rSCAN predicts that a neutral Cd vacancy (site 4 of 4) in MgCd2S3 (Cm) (36-atom cell) has a calculated largest Eg near the Fermi energy of 2.087 eV and a calculated occupied-unoccupied gap of 0.000 eV.
GGA-PBEsol gives the (100) NdIrSi3 surface (I4mm) (8.4 Å slab) an average nearest-neighbor distance ⟨dNN⟩ of 2.485 Å, a film thickness t from the outermost nuclear positions of 6.357 Å and a minimum interatomic distance of 2.298 Å.
GGA-PBEsol gives the Cu_Ag defect (site 3 of 3) in Ag6Zn6Sn (C2/m) (1 out of 12) an energy of substitution of 0.28 eV.
GGA-PBEsol gives Ga2PSb (Pmn21) a shear modulus (VRH average) of 38.16 GPa, a Young's modulus (Voigt–Reuss–Hill average) of 95.55 GPa, a Poisson's ratio from the Hill-averaged bulk and shear moduli of 0.252, a Vickers hardness (empirical model) of 5.761 GPa, a polycrystalline longitudinal elastic wave velocity vl of 4.767 km s⁻¹ and a S-wave velocity of the polycrystalline material of 2.744 km s⁻¹.
r²SCAN predicts that the (010) Hf6In5Sb surface (Cmmm) (19.8 Å slab) has a D(E) averaged from about 0.2 eV below to about 0.2 eV above EF of 0.575 states/eV per atom.
MACE-MPA-0 (machine-learned potential) gives half-Heusler ZrNiGe a min. optical phonon freq. at Γ (imag. as negative) of 207.0 cm^-1.
HSE predicts that the (100) YPt5Al2 surface (I4/mmm) (10.2 Å slab) has a calculated bandgap energy of 0.00 eV.
MACE-MPA-0 (machine-learned potential) gives the neutral v_C defect (next to 2 Mo and 4 Ta) in Ta2Mo4C3 (C2/m) (27-atom cell, μi = μi(pure element)) a formation energy E_f of 1.64 eV.
r²SCAN gives Ti3Ru2Sn3 (P-62m) a D(E) averaged from about 0.4 eV below to about 0.4 eV above EF of 0.520 states/eV per atom.
HSE predicts that the (100) Co2Ni3Al2 surface (C2/m) (7.5 Å slab) (remark: doubtful) has a workfunction of 4.07 eV.
HSE predicts that Sr3Pd7Al2 (R-3m) has a calculated bandgap energy of 0.00 eV.
HSE12s gives SmScSi (I4/mmm) a D(E) averaged from about 0.2 eV below to about 0.2 eV above EF of 0.179 states/eV per atom, a spin polarization around the Fermi energy of 32.27 % and a largest atomic spin magnetic moment of 5.906 μB.